polar orthorhombic (Pca21) ZrO$_{2}$ with Y on 6.25% of the cation sites and compensating vacancies on 1.56% of the O sites (biaxially strained (-1%) (111) film, single Zr$_{30}$Y$_{2}$O$_{63}$ SQS, coherent polarization reversal by exchange of the polar and nonpolar spacer layers) was studied in r²SCAN+rVV10 (remark: not checked against measurements), where its ferroelectric switching barrier equals 34.2 meV per formula unit, its relative energy of the reversed state (initial state = 0, dopants not redistributed) equals 17.9 meV per formula unit, its ½ΔP on switching, c-axis component equals 49.8 μC cm⁻² and its spontaneous polarization along the film normal equals 29.3 μC cm⁻².
wurtzite GaN with Ca on 16.7% of the cation sites and Ge on 16.7% of the cation sites (stress-free, one quasi-random Ga32Ca8Ge8N48 cell, uniform polarization reversal through the layered hexagonal structure) was studied in HSE06 on r²SCAN+rVV10 geometries (remark: not checked against measurements), where its ferroelectric switching barrier equals 405.6 meV per formula unit.
Within PBEsol, wurtzite AlN alloyed with In at 8.33% of the cation sites ((0001) film under +1% biaxial strain, one quasirandom Al$_{44}$In$_{4}$N$_{48}$ supercell, lowest of the unconstrained polarization-reversal paths found, 48 f.u. reversed) (remark: not checked against measurements) is found to have a ferroelectric switching barrier of 87.1 meV per formula unit.
Within r²SCAN+rVV10, Mg/O co-substituted wurtzite Al$_{0.75}$Sc$_{0.25}$N (4.17% of cation sites Mg, 4.17% of anion sites O) (stress-free, one Al$_{34}$Sc$_{12}$Mg$_{2}$N$_{46}$O$_{2}$ SQS, homogeneous ferroelectric reversal along the path through the layered-hexagonal nonpolar reference) (remark: not checked against measurements) is found to have a ferroelectric switching barrier of 112.9 meV per formula unit and a relative energy of the reversed state (initial state = 0, dopants not redistributed) of 10.0 meV per formula unit.
Ti-doped polar orthorhombic Hf$_{0.5}$Zr$_{0.5}$O$_{2}$ (Pca2₁) with Ti on 3.12% of cation sites (σ = 0, Zr$_{16}$Hf$_{15}$TiO$_{64}$ SQS (one configuration), homogeneous P reversal through Pbcm, O anions traversing the metal planes) was studied in r²SCAN+rVV10 (remark: not checked against measurements), where its ferroelectric switching barrier equals 140.4 meV per formula unit, its relative energy of the reversed state (initial state = 0, dopants not redistributed) equals 0.1 meV per formula unit and its ½ΔP on switching, c-axis component equals 67.7 μC cm⁻².
wurtzite ZnO alloyed with Sr at 25% of the cation sites (stress-free, one Zn$_{36}$Sr$_{12}$O$_{48}$ SQS, homogeneous ferroelectric reversal along the path through the layered-hexagonal nonpolar reference) was studied in HSE06 on r²SCAN+rVV10 geometries (remark: not checked against measurements), where its ferroelectric switching barrier equals 149.5 meV per formula unit.
Within HSE06 on r²SCAN+rVV10 geometries, polar orthorhombic (Pca21) ZrO2 with Sc on 3.12% of the cation sites and F on 1.56% of the anion sites (stress-free, one quasi-random Zr31ScO63F cell, lowest unconstrained path found for polarization reversal in 32 formula units) (remark: not checked against measurements; its saddle is one of uniform reversal) is found to have a ferroelectric switching barrier of 42.9 meV per formula unit.
cation–anion codoped Pca2₁ HfO$_{2}$ (Ta on 6.25% of cation sites, N on 3.12% of anion sites) (fully relaxed, one Hf$_{30}$Ta$_{2}$O$_{62}$N$_{2}$ SQS, lowest unconstrained polarization switching pathway found for 32 f.u.) was studied in PBEsol (remark: not checked against measurements), where its ferroelectric switching barrier equals 59.9 meV per formula unit.